Computed values

Task: estimate the r2SCAN+rVV10 result for FE Hf0.5Zr0.5O2(001) (Pca2_1) between Si-terminated CoSi2(001) plates with no voltage across them (8 cation planes thick, ordered alloy, fluorite-type CoSi2 strained to fit the film, abrupt single-domain model, polarization counted from cubic fluorite, with 1/2 O removed and 1/2 F added for each outermost cation at its top interface, polarized toward the top interface, planes counted from the interface that the polarization points away from) (remark: not checked against measurements; the electrode is strained by up to 5.1%).
Answer: Bader charge averaged over the cations in cation plane 7 2.67 e and Bader charge averaged over the cations in cation plane 8 2.31 e

Q: What does r2SCAN+rVV10 give for the MoN(0001)/w-ZnO(0001)/MoN(0001) junction in short circuit with N termination of both electrodes (abrupt single-domain model, 8 cation planes across the film, NiAs-type MoN lattice-matched to the film by strain, polarization pointing toward higher plane numbers) (remark: not checked against measurements; an electrode reconstructed)?
A: The Bader charge averaged over the cations in cation plane 7 is 1.27 e and the Bader charge averaged over the cations in cation plane 8 is 1.29 e.

Q: What does r2SCAN+rVV10 give for a short-circuited W(110)/ZrO2(001)/W(110) capacitor with a polar Pca2_1 film (8 cation planes thick, bcc W strained to fit the film, abrupt single-domain model, polarization counted from cubic fluorite, with 1/2 N added for each outermost cation at its top interface, polarized away from the top interface, planes counted from the interface that the polarization points away from) (remark: not checked against measurements)?
A: The Bader charge averaged over the cations in cation plane 7 is 2.67 e and the Bader charge averaged over the cations in cation plane 8 is 2.28 e.

Task: estimate the r2SCAN+rVV10 result for a short-circuited Mo(110)/Hf0.5Zr0.5O2(001)/Mo(110) capacitor with a polar Pca2_1 film (8 cation planes thick, ordered alloy, bcc Mo strained to fit the film, single domain, polarization counted from cubic fluorite, with In in place of all the outermost cations and 1/2 O removed for each outermost cation at its top interface, polarized away from the top interface, planes counted from the interface that the polarization points away from) (remark: not checked against measurements; an interface reacted).
Answer: Bader charge averaged over the cations in cation plane 7 2.66 e and Bader charge averaged over the cations in cation plane 8 2.35 e

Task: estimate the r2SCAN+rVV10 result for a shorted capacitor of tetragonal (P4mm) PbTiO3 (001) between RuO2-ended SrRuO3(001) electrodes (17 cation planes thick, ending in PbO, cubic perovskite SrRuO3 strained to fit the film, abrupt single-domain model, with Ca in place of all the outermost cations at its top interface, polarized away from the top interface, planes counted from the interface that the polarization points away from) (remark: not checked against measurements).
Answer: Bader charge averaged over the cations in cation plane 7 1.44 e, Bader charge averaged over the cations in cation plane 8 2.31 e, Bader charge averaged over the cations in cation plane 9 1.44 e, Bader charge averaged over the cations in cation plane 10 2.31 e, Bader charge averaged over the cations in cation plane 11 1.44 e and Bader charge averaged over the cations in cation plane 12 2.31 e